First-principles data

| Crystal | Symmetry | Functional | K_0 [GPa] |
|---|---|---|---|
| As2In5P3 | I-4m2, tetragonal | PBEsol | 62 |